crystal & system & functional & remark & energy relative to H on the surface [eV] \\
\hline
ferromagnetic Ni(111) with subsurface interstitial H & most favorable subsurface site in the 2.15–4.3 Å depth range for the most weakly adsorbed atom at a coverage of 10.5 H atoms per nm² (5 per supercell), the rest left on the surface & BEEF-vdW on rescaled rev-vdW-DF2 geometries & the same calculation in rev-vdW-DF2 missed its lab check on pure metals & 0.62 \\